Calculated properties

Calculations on hafnium on the scandium site (site 2 of 2) in BiC2Sc4Zn in P-6m2, #187 (1 in 16) with PBEsol yield a substitution energy of -0.36 eV. Calculations on gallium on the germanium site in B2BaGeO6 in R-3, #148 (1 in 7) with HISS yield a computed largest eigenvalue gap in the neighborhood of the Fermi level of 6.499 eV, a computed energy gap between occupied and unoccupied states of 0.252 eV, a M_tot per cell of 1 μB and a maximum site-projected spin moment of 0.098 μB. With PET-OMAD-S (machine-learned potential), we obtain for As3Pd4Sr2 in I-4m2, #119 a shear modulus (VRH average) of 31.46 GPa, an E_VRH of 84.76 GPa, a c11 of 135.8 GPa, a c12 of 58.60 GPa, a c13 of 73.74 GPa and a c33 of 152.4 GPa. Calculations on a neutral Pb vacancy (site 2 of 3) in MgPb3S3Se in R3m (32-atom cell) with LAK yield a computed largest eigenvalue gap in the neighborhood of the Fermi level of 1.085 eV and a computed energy gap between occupied and unoccupied states of 0.000 eV.